Calculated properties

* bare Mo(110) surface, reaction Mo(NtBu)2(NMe2)2 → Mo(NtBu)(NMe2)2* + NtBu* (Mo(NtBu)2(NMe2)2 = bis(tert-butylimido)bis(dimethylamido)molybdenum) at a full inhibitor layer of bis(dimethylamino)dimethylsilane (bound by SiMe2(NMe2)2 → SiC6H17N2* + ½ H2; 2.0 per nm²), less one molecule per cell,, 1.54 nm² cell: rev-vdW-DF2//r²SCAN+rVV10 (remark: not checked against measurements; the inhibitors move aside, over an unknown barrier) ΔE, separated reactants → adsorbed products -1.61 eV
* amorphous SiO2, reaction Si-O + CH3OH → Si-OCH3 + H-O of one molecule with one Si-O bond, at one 1.61 Å bond picked as typical, with the attacked Si bonded to 4 O, and the leaving O to 2 Si at an angle of 158° to the bond: PBE0-D3(BJ) on r²SCAN+rVV10 geometries (remark: the same calculation in r2SCAN+rVV10 missed its lab check on reaction energies; a learned potential made the glass) E(product) − E(empty glass) − E(free molecule) 0.54 eV
* CH3C(CH2)C(CH3)CH2O* → CH3C(CH2)C(CH3)CHO* + H* on Ru(10-15): optB88-vdW//rev-vdW-DF2 (remark: not checked against measurements) ΔE_rxn (species adsorbed separately) -0.69 eV
* the reaction Rh(CH2CHCH)(CO)2* → Rh(CO)2* + CH2CHCH* on Rh(111) precovered with 9.9 O per nm², 1.01 nm² cell: optB88-vdW//rev-vdW-DF2 (remark: this method puts whole depositions too far uphill; the layer rearranges into a higher form than its reference, and a lower one may exist; the search may have missed a lower arrangement of the layer) ΔE_rxn (species adsorbed separately) -0.13 eV
* B/P co-doped amorphous silica (3 B and 2 P per 14 Si, Si28B6P4O75 supercell), reaction Si-O + HF → Si-F + H-O of one molecule with one Si-O bond, lowest found in a search over such bonds: r²SCAN+rVV10 (remark: this method missed its lab check on reaction energies; the glass is a bond-switching model) E(product) − E(empty glass) − E(free molecule) -0.76 eV
* reaction HBr* → Br* + H* on Si/Ti-terminated C54-TiSi2(131) (axes a < b < c): RPBE//rev-vdW-DF2 (remark: not checked against measurements) ΔE_rxn (species adsorbed separately) -2.05 eV
* dimerized Si(100)-(2×1) surface saturated with one Cl atom per dimer atom, reaction HfCl4 → HfCl4 (which only trades Cl with the surface, and is left with no bond to it), 1.18 nm² cell: HSE06-D3(BJ)//r²SCAN+rVV10 (remark: not checked against measurements; a product has no bond to the surface, and might desorb) ΔE, separated reactants → adsorbed products -0.42 eV
* CFO* → CO* + F* on Ir(111): rev-vdW-DF2 (remark: not checked against measurements) ΔE_rxn (species adsorbed separately) -0.64 eV